Computed values

crystal & symmetry & theory & permittivity at 633 nm (ε1) & permittivity at 633 nm (ε2) \\
\hline
Sr$_{2}$NiPdGa$_{4}$ & Amm2, orthorhombic & DFT (r2SCAN) & -5.3 & 9.4 \\
Mg$_{3}$Au & P6$_{3}$/mmc, hexagonal & DFT (r2SCAN) & -12 & 24 \\
PdCuGa$_{5}$ & C2/c, monoclinic & DFT (r2SCAN) & -18 & 34 \\
La$_{4}$Pd$_{3}$Sb$_{8}$ & P-4m2, tetragonal & r2SCAN+rVV10 & -1.9 & 9.3 \\
NiRh4Pt3 & I4/mmm & DFT (r2SCAN) & -27 & 29 \\
MgRhIrSi & F-43m, cubic & DFT (r2SCAN) & 2.7 & 15 \\
Sc2Ge5 & Pmmn & DFT (r2SCAN) & -8.0 & 23 \\
Pd$_{8}$ZnAl$_{2}$ & Immm, orthorhombic & DFT (r2SCAN) & -6.1 & 20 \\
La$_{2}$CuGa$_{4}$Al$_{3}$ & P-4m2, tetragonal & DFT (r2SCAN) & -1.2 & 31 \\
CuGe2As3 & Imm2 & DFT (r2SCAN) & 11 & 12 \\
Mg3Au4 & R-3 & DFT (r2SCAN) & -25 & 16 \\
Eu2Rh5B4 & Fmmm & DFT (r2SCAN) & -0.06 & 21 \\
RhAuGa$_{4}$ & Imma, orthorhombic & DFT (r2SCAN) & -11 & 10 \\
CeMo$_{2}$Si$_{2}$C & P4/mmm, tetragonal & DFT (r2SCAN) & 2.7 & 22 \\
BaMgGa$_{2}$ & P2$_{1}$/m, monoclinic & DFT (r2SCAN) & 2.0 & 17 \\
Ca$_{6}$YSe$_{8}$ & Fm-3m, cubic & r2SCAN+rVV10 & 4.1 & 0.05 \\